According to band alignment in G0W0 (on r2SCAN's bands), the (010) surface of SrBe(AsO4)F (space group Cc) (remark: a learned potential puts a cut that couldn't be used 0.27 J/m² lower) has an IP (G0W0, most stable surface) of 11.23 eV and a G0W0 electron affinity of the most stable surface of 3.32 eV.

According to band alignment in G0W0 (on r2SCAN's bands), the BaAl2O(BO3)2(0001) surface (space group #155) (remark: about 2.4 eV more on a face of like energy) has an IP (G0W0, most stable surface) of 6.46 eV and a G0W0 electron affinity of the most stable surface of -1.56 eV.

At the band alignment in G0W0 (on r2SCAN's bands) level, the Ba2SrTeO6(01-12) surface (space group #148) (remark: from the mean of two faces 0.7 eV apart; about 1.3 eV less on a face of like energy) shows an IP (G0W0, most stable surface) of 6.26 eV and a G0W0 electron affinity of 0.11 eV.

At the band alignment in G0W0 (on r2SCAN's bands) level, the (0001) surface of SrAl2Sb2O7 (space group R32) (remark: about 0.9 eV more on a face of like energy) shows an IP (G0W0, most stable surface) of 6.52 eV and a G0W0 electron affinity of the most stable surface of 0.96 eV.

At the band alignment in G0W0 (on r2SCAN's bands) level, the Y3ScO6(111) surface (space group #206) shows an IP (G0W0, most stable surface) of 7.48 eV and a G0W0 electron affinity of the most stable surface of 1.53 eV.

According to band alignment in G0W0 (on r2SCAN's bands), the (001) surface of KTbSe4 (space group P4/nbm) (remark: 4f levels left out) has an IP (G0W0, most stable surface) of 2.19 eV and a G0W0 electron affinity of 0.43 eV.

At the band alignment in G0W0 (on r2SCAN's bands) level, the layered perovskite KLaTiO4(001) surface shows an IP (G0W0, most stable surface) of 5.07 eV and a G0W0 electron affinity of 0.37 eV.

At the band alignment in G0W0 (on r2SCAN's bands) level, the SrNbO4(110) surface (space group #2) shows an IP (G0W0, most stable surface) of 7.23 eV and a G0W0 electron affinity of the most stable surface of 1.93 eV.